the reaction SiBr3Cl* → SiBr2Cl* + Br* on Mo/Si-terminated tetragonal MoSi2(110) by harmonic transition-state theory on optB88-vdW//rev-vdW-DF2 (remark: the same calculation in rev-vdW-DF2 missed its lab check on barriers; the barrier may be too low, as DFT didn't follow the whole path) => log10(kf/s⁻¹) at 200 °C 10.0, log10(kf/s⁻¹) at 300 °C 10.5, log10(kf/s⁻¹) at 400 °C 10.8, log10 of the reverse reaction rate per site in s⁻¹ at unit coverages and 300 °C 5.2, reactive sticking coefficient at 300 °C (log10) 0.0
wurtzite gallium(III) nitride in P63mc, vacancy–Ca complex (V_N–Ca_Ga), charge +1, spin 1/2, about Cs symmetry, nucleus: Ca with 3 N at 2.21 to 2.25 Å, part of the defect, 3.21 Å from the atom with the most spin by hybrid DFT (HSE06) (remark: the isotropic part lacks core polarization) => Ca-43 hyperfine principal value with the smallest modulus -35.3 MHz, ⁴³Ca hyperfine tensor eigenvalue of intermediate absolute value -35.5 MHz, largest principal ⁴³Ca hyperfine interaction constant by absolute value -51.4 MHz
amorphous In-Ga-Zn oxide (In:Ga:Zn = 1:1:4), O atom (of a hydroxyl; neighbours Zn at 2.03 Å (which has 4 O), Zn at 2.04 Å (4 O), Zn at 2.14 Å (4 O); H at 0.985 Å; 0.98 Å from the defect) at interstitial H (charge -1; as a hydroxyl; nearest metals Zn at 2.5 Å, Zn at 2.5 Å, Zn at 2.5 Å, Zn at 2.8 Å and Ga at 3.2 Å) by DFT (r2SCAN) (remark: such values missed their lab check; a learned potential made the glass; it may ionize in a larger cell; metals trap two of the electrons, and in HSE06 such forms are almost never as stable as charge +1) => electric quadrupole coupling constant C_Q of the O-17 nucleus -4.94 MHz, electric-field-gradient (EFG) asymmetry η 0.25
C on Si's site near the interface of Al2O3 on 4H-SiC(0001), 1.0 Å into the 4H-SiC from interface 1, the Si face, (0001), of 4H-SiC against Al2O3, at a site bonded to 3 C + 1 O by HISS (remark: one site in one model; includes a wider rearrangement of the stack; the same calculation in HSE06 missed its lab check) => effective correlation energy U (negative for negative-U behavior), charge state +1 -0.42 eV, effective correlation energy U (negative for negative-U behavior), charge state 0 3.98 eV
silicon (100) surface (2×1) whose dimers each carry one hydrogen atom and one OH group, with all the groups on the same side of the row, O atom (in a molecule with no bond to the surface; bonded to H and C; donating an H bond to O) of intact adsorbed EtCOOH, coverage = 0.85/nm2 by PBEsol ΔSCF on r2SCAN+rVV10 geometries (remark: not checked against measurements; the surface is metastable, as it has a lower form; at best metastable, as a reacted form is lower) => core-level O 1s binding-energy shift (relative to O bonded to H and C in gaseous EtCOOH) -1.99 eV
substitutional silicon (Si_Hf) near the interface in an amorphous HfO2-on-InGaZn4O7 stack, both layers amorphous, site in the amorphous HfO2 film, 2.5 Å off interface 1, CN = 7 (O) by hybrid DFT (HSE06) (remark: one site in one model; this method missed its lab check) => 17O isotropic hyperfine interaction at the main spin-bearing atom, charge state +1 -54.9 MHz
rutile germania, As–As complex (As_Ge–As_Ge), charge +1, spin 1/2, about C2v symmetry, nucleus: As with 6 O at 1.81 to 1.87 Å, part of the defect, 2.95 Å from the atom with the most spin by DD-PBE0 on HSE06 geometries (remark: this charge is never the stable one; the isotropic part lacks core polarization) => isotropic hyperfine coupling to arsenic-75 366 MHz, ⁷⁵As anisotropic HFCC (A∥ − A_iso)/2 0.58 MHz
hydroxyl-covered monoclinic ZrO2(-111) with a bridging OH density of 4.5 × 10¹⁴ cm⁻², C atom (bonded to 3 H and S) of intact adsorbed MeSO3H, coverage = 0.75/nm2 by HSE06 ΔSCF on r2SCAN+rVV10 geometries (remark: not checked against measurements; at best metastable, as a reacted form is lower; a bond of the surface opens) => ΔEB(C 1s) relative to gas-phase MeSO3H (C bound to 3 H and S) -1.65 eV
α-cristobalite SiO2(101) with 4.9 single silanols per nm², reaction O-GaMe2* + AcOH → O-GaMe(OAc)* + CH4 (co-reactant's ligand exchange; following O-H* + GaMe3 → O-GaMe2* + CH4; the grafted Ga is bonded to one O and one OH of the surface), 1.63 nm² cell by r2SCAN+rVV10 (remark: not checked against measurements; includes a rearrangement of the surface) => reactant Ead (negative for exothermic adsorption) -1.03 eV
the reaction HCOOH* → HCOO* + H* on Mo(110) precovered with 2.7 CH2CHCH2 per nm², 1.12 nm² cell by rev-vdW-DF2 (remark: this method missed its lab check on clean surfaces' barriers; further bonds break past the saddle) => activation barrier relative to the adsorbed reactant 0.38 eV, reverse activation barrier from the separately adsorbed products 1.66 eV, change in transition-state energy from the clean surface, with both energies relative to the gas -0.04 eV
SiO2 on Si(001), model 2, Si dangling bond (backed by three Si, a model of the Pb1 centre) with added F near the interface, 1.1 Å from interface 2 on the Si side by hybrid DFT (HSE06) (remark: one site in one model; the site was built around H, so may be tight; a lower structure may be missing; not checked against measurements) => binding energy (positive = bound) relative to interstitial F located 7.2 Å into the Si, with the Fermi level at the Si valence band maximum 2.24 eV, energy released on capture of an interstitial F atom from 7.2 Å inside the Si with the Fermi level midway between the VBM and CBM of Si 2.86 eV, energy gained on trapping F from an interstitial site 7.2 Å deep in the Si with EF at the bottom of the Si conduction band 2.70 eV
a-Ga-Zn-O (cation ratio Ga:Zn = 1:2), O atom (bonded to 1 Ga and 3 Zn; 2.93 Å from the defect) at an O vacancy holding one H (charge +1; as H on metal; the missing O was bonded to 2 Ga and 1 Zn; nearest metals Ga at 2.1 Å, Zn at 2.3 Å, Ga at 2.4 Å, Ga at 3.0 Å and Zn at 3.2 Å) by DFT (r2SCAN) (remark: not checked against measurements; a learned potential made the glass; includes a lasting rearrangement of the glass; without the cell's charged background, about 0.2 eV higher per unit of positive charge; with the core hole its sign may differ) => O 1s XPS binding energy shift (initial-state approximation) referenced to the mean of all O sites in the defect-free film 0.27 eV, initial-state O 1s core-level binding energy shift relative to the same atom in the defect-free structure 0.42 eV
C substituting for Si at the coincidence interface of tetragonal MoSi2(110) with N-terminated TiN(111), one solute atom per 0.71 nm², matched at 4:9 surface cells, rotated by 0.1°, TiN strained by 0.9% and 0.6% by DFT (r2SCAN) (remark: this method missed its lab check; an idealized interface, with no sites tried inside the TiN; the fracture surfaces are metastable) => change in Griffith work of interfacial separation per solute atom (Rice-Wang, negative if embrittling), solute on the MoSi2 fracture surface -0.66 eV, change in Griffith work of interfacial separation due to the solute, per unit area, solute on the MoSi2 free surface after cleavage -0.15 J m-2
HfZrO4 in Pc, Ga on Hf's site next to Y on Hf's site, polar orthorhombic phase, Hf and Zr in alternate (001) planes, charge -1, spin 1/2, about C1 symmetry, nucleus: Hf with 7 O at 2.05 to 2.24 Å, 3.64 Å from the atom with the most spin by hybrid DFT (HSE06) (remark: a lower, rearranged state exists) => net unpaired spin inside the atomic Voronoi polyhedron -0.002 electrons, integrated d spin density inside the atomic PAW sphere -0.002 electrons
a-In–Ga–Zn–O with cation ratio In:Ga:Zn = 2:1:1, In atom (bonded to 6 O; 4.00 Å from the defect) at interstitial H (charge -1; as a hydroxyl; nearest metals Zn at 2.6 Å, Ga at 2.7 Å, In at 2.7 Å, In at 2.7 Å and Zn at 3.1 Å) by HSE06 on r2SCAN geometries (remark: such values missed their lab check, which had only other elements; a learned potential made the glass; it may ionize in a larger cell; metals trap two of the electrons, and in HSE06 such forms are almost never as stable as charge +1) => ¹¹⁵In quadrupolar coupling constant C_Q -102 MHz
β-Si3N4(10-10) with 4.5 NH2 and 4.5 NH per nm², after replacing 0.8 NH2 per nm² by F, reaction NH2(surface) + 1/2 F2(g) → F(surface) + 1/2 N2(g) + H2(g), 1.32 nm² cell by HSE06//r2SCAN+rVV10 (remark: not checked against measurements) => integral reaction energy at this coverage, averaged from zero coverage -2.95 eV
BH3* dissociation into BH2* + H* on the Ir(111) surface at an acac coverage of 1.9 nm⁻², 1.61 nm² cell, acac: acetylacetonate by optB88-vdW//rev-vdW-DF2 (remark: the same calculation in rev-vdW-DF2 missed its lab check on clean surfaces' barriers; the saddle is mainly another motion than the bond's breaking; the clean surface's cell may differ in width; the clean surface's value is doubtful; further bonds break past the saddle) => change in transition-state energy from the clean surface, with both energies relative to the gas 0.12 eV
uncovered (111) face of rhodium, band of the antisymmetric Rh-C stretch of C bonded to O and three Rh (mixed with the skeletal bend at C bonded to O and three Rh; one mode per cell) at the reacting site after the step Ni(CO)4 → Ni(CO)3* + CO*, slab model with a cell area of 1.0 nm² by DFT-PBEsol (remark: such values missed their lab check in r2SCAN+rVV10; the product may have lower forms) => harmonic vibrational wavenumber ν̃ 322 cm⁻¹
bare MgO(100) surface, C atom (bonded to H, O and 2 C) of intact adsorbed iPrOH, coverage = 0.71/nm2 by r2SCAN ΔSCF on r2SCAN+rVV10 geometries => C 1s BE (vs. E_vac of the adsorbate-free surface, one-point calibration to experiment) 291.30 eV
polar orthorhombic (Pca21) Hf0.5Zr0.5O2 with Mg on 6.25% of the cation sites and compensating vacancies on 3.12% of the O sites, (001) film at +2% biaxial strain, one quasi-random Hf15Zr15Mg2O62 cell, uniform polarization reversal through the tetragonal structure by r2SCAN+rVV10 (remark: the tetragonal structure is distorted) => mean anion travel with respect to the cation sublattice 0.466 Å, effective charge of an anion over its travel -1.90 e
Au monomer at a close-packed step on W(110) by DFT-PBEsol => step-foot site energy referenced to the terrace -0.385 eV
a-In–Ga–Zn–O with cation ratio In:Ga:Zn = 1:4:1, O atom (bonded to 3 Ga and 1 Zn; 2.80 Å from the defect) at an O vacancy holding one H (charge +1; as H on metal; the missing O was bonded to 2 Ga and 1 Zn; nearest metals Ga at 1.9 Å, Ga at 1.9 Å, Zn at 2.3 Å, Zn at 3.6 Å and Zn at 3.7 Å) by DFT (r2SCAN) (remark: not checked against measurements; a learned potential made the glass; without the cell's charged background, about 0.2 eV higher per unit of positive charge; with the core hole its sign may differ) => O 1s XPS binding energy shift (initial-state approximation) referenced to the mean of all O sites in the defect-free film 0.06 eV, initial-state O 1s core-level binding energy shift relative to the same atom in the defect-free structure 0.19 eV
ZB gallium(III) arsenide, H–As complex (H_i–As_Ga), charge 0, spin 1/2, about C3v symmetry, nucleus: As with 3 Ga at 2.45 to 2.46 Å and 1 As at 2.52 Å, with the most spin, mean of 3 alike by PBEsol on HSE06 geometries (remark: this charge is never the stable one; the isotropic part lacks core polarization; in a test radical the isotropic part was over 25% off the all-electron value) => isotropic hyperfine coupling to arsenic-75 102 MHz, ⁷⁵As anisotropic HFCC (A∥ − A_iso)/2 50.7 MHz
m-hafnia, Nb–Mg complex (Nb_Hf–Mg_Hf), charge -2, spin 1/2, about C1 symmetry, nucleus: Hf with 7 O at 2.05 to 2.25 Å, 3.39 Å from the atom with the most spin by DD-PBE0 on HSE06 geometries (remark: hardly checked against measurements for such a metal; the isotropic part lacks core polarization) => ¹⁷⁷Hf isotropic hyperfine parameter a_iso 5.21 MHz, axial part (A∥ − A_iso)/2 of the ¹⁷⁷Hf hyperfine tensor 0.54 MHz